First-principles data

formula & symmetry & method & remark & energy of mixing from Nb2O5 and V2O5 in the C2/m structure [meV/atom] \\
\hline
niobium vanadium oxide (Nb$_{3}$VO$_{10}$) & No. 1 & LDA+U & doubtful: it includes the strain energy of another functional's geometry & 14.72 \\
niobium vanadium oxide (NbVO$_{5}$) & No. 2 & r2SCAN & doubtful: the cell and its end members may not have kept one structure & 22.62 \\